α-Al2O3 (No. 167), diffusion of interstitial F, path: the lowest for long-range travel within one plane, charge +1 by DD-r2SCAN (remark: not checked against measurements) -> migration barrier 2.66 eV
diffusion of the interstitial N along the Σ3 (112)[1-10] symmetric tilt grain boundary in CsCl-type NiAl by r²SCAN (remark: not checked against measurements) -> energy barrier to migration along [1-10] 0.74 eV, energy barrier to migration along [11-1] 1.29 eV, minimum migration barrier over directions, relative to the bulk value 0.20 eV, migration barrier in the easiest direction minus the bulk's, plus the segregation energy -0.49 eV